Simulation summary

Compound	System	Functional	Remark	Result
oxygen vacancy with incorporated chlorine near the interface between amorphous Al₂O₃ and the amorphous InGaZnO₄ beneath it	1.2 Å from interface 1 on the amorphous Al₂O₃ side	HSE	one site in one model	net spin moment (charge state +1) 0.00 μB; length of the Cl atom's shortest bond, to Ga (charge state +1) 2.217 Å; intrinsic atomic orbital (IAO) charge of the Cl atom (charge state +1) -0.12 e
intralayer C interstitial in free-standing monolayer 1T-HfS₂	-	HSE	the same atoms are lower as another defect; such sites, shapes and spins missed their lab check	net spin moment (charge +2) 0.0 μB; distance from the C atom to its nearest neighbour, S (charge +2) 1.81 Å; Bader charge of the C atom (charge +2) -0.56 e; net spin moment (charge +1) 1 μB; distance from the C atom to its nearest neighbour, S (charge +1) 1.71 Å; Bader charge of the C atom (charge +1) -0.92 e
interstitial H near the interface of pseudomorphic Al0.25Ga0.75N on GaN(0001)	2.5 Å into the Al0.25Ga0.75N from interface 1, the Ga face, (0001), of GaN against Al0.25Ga0.75N, bonded to 1 Ga + 1 N at charge +1, bonded to 1 Al + 2 Ga at charge -1	HSE	one site in one model	net spin moment (charge state 0) 1 μB; intrinsic atomic orbital (IAO) charge of the H atom (charge state 0) 0.04 e; largest Hirshfeld spin of one atom, on H (charge state 0) 0.35 μB
V_N defect in the interface region of Al₂O₃ on Al₀.₂₅Ga₀.₇₅N(0001)	Al₂O₃ on Ga-face Al₀.₂₅Ga₀.₇₅N(0001), interface 1, 4.0 Å deep in the Al₀.₂₅Ga₀.₇₅N, 2 Al + 2 Ga neighbours	HSE	one site in one model	net spin moment (charge state +3) 0.00 μB; shortest distance across the vacancy, Al-Ga (charge state +3) 3.90 Å